r2SCAN meta-GGA gives Zr$_{5}$Sn [No. 189] a NN Zr–Zr separation of 3.07 angstrom and a closest Zr–Sn contact distance of 3.12 angstrom. r2SCAN meta-GGA gives Ca$_{2}$AgSi [No. 11] a closest Ag–Si contact distance of 2.64 angstrom and a closest Ca–Ag contact distance of 3.01 angstrom. r2SCAN+rVV10 predicts that CuPtCl5 [C2/c] has a closest Cu–Cl contact distance of 2.23 angstrom and a closest Pt–Cl contact distance of 2.34 angstrom. r2SCAN+U+rVV10 gives FePdBr$_{5}$ [No. 15] a closest Fe–Br contact distance of 2.30 angstrom and a closest Pd–Br contact distance of 2.44 angstrom. r2SCAN meta-GGA gives Au$_{5}$In$_{3}$ [No. 65] a closest Au–In contact distance of 2.82 angstrom and a NN Au–Au separation of 2.94 angstrom. r2SCAN+rVV10 predicts that Tl₂UBr₈ [C2/m, no. 12] has a closest U–Br contact distance of 2.67 angstrom and a closest Tl–Br contact distance of 2.98 angstrom. r2SCAN+rVV10 gives TaSe$_{5}$ [No. 63] a NN Se–Se separation of 2.33 angstrom and a closest Ta–Se contact distance of 2.61 angstrom. r2SCAN+rVV10 gives Ta$_{3}$WSeS$_{7}$ [No. 160] a closest W–S contact distance of 2.43 angstrom, a closest Ta–S contact distance of 2.46 angstrom and a closest W–Se contact distance of 2.54 angstrom.